Calculated properties

PBE0-D3(BJ)//ωB97X-D3(BJ) run on formation of the MoCl5⁺/Cl⁻ ion pair in electron collisions with free MoCl6 molecules (remark: not checked against measurements) finished: thermochemical threshold Eth(0 K) = 6.96 eV
rev-vdW-DF2 run on (CH3)3CN adlayer on Si-terminated Mo3Si(110), slab area 1.35 × 10⁻¹⁴ cm² per cell finished: work function at a coverage of 0.7 per nm² = 4.28 eV, layer-averaged Bader charge of the adsorbates at a surface density of 0.7 nm⁻² = -1.17 e, work function at a coverage of 1.5 per nm² = 3.97 eV, layer-averaged Bader charge of the adsorbates at a surface density of 1.5 nm⁻² = -1.19 e, work function at a coverage of 2.2 per nm² = 3.73 eV, layer-averaged Bader charge of the adsorbates at a surface density of 2.2 nm⁻² = -1.19 e